First-principles data

YFeRuP2 (space group I-4m2) / r2SCAN / shortest Fe–P distance: 2.27 Å / shortest Ru–P distance: 2.27 Å / shortest Y–P distance: 3.04 Å
Ti23MgO40 (space group No. 8) / r2SCAN+U / shortest Ti–O distance: 1.79 Å / shortest Mg–O distance: 2.00 Å
GaAu5La6 (space group No. 71) / r2SCAN / shortest La–Au distance: 3.17 Å / shortest La–Ga distance: 3.28 Å
CaSHI (space group No. 186) / r2SCAN+rVV10 / shortest H–S distance: 1.34 Å / shortest Ca–S distance: 2.80 Å / shortest H–I distance: 3.21 Å
GaCoCuO4 (space group No. 74) / r2SCAN+U / shortest Co–O distance: 1.95 Å / shortest Ga–O distance: 1.98 Å / shortest Cu–O distance: 2.00 Å
Sn2NpNiO8 (space group No. 65) / r2SCAN+U / shortest Np–O distance: 2.02 Å / shortest Sn–O distance: 2.03 Å / shortest Ni–O distance: 2.09 Å
VGaCs2Br6 (space group No. 225) / r2SCAN+U+rVV10 / shortest V–Br distance: 2.56 Å / shortest Ga–Br distance: 2.91 Å / shortest Cs–Br distance: 3.87 Å
Ni2Cu2AuZn2 (space group C2/m) / r2SCAN / shortest Ni–Cu distance: 2.49 Å / shortest Cu–Zn distance: 2.51 Å / shortest Ni–Au distance: 2.61 Å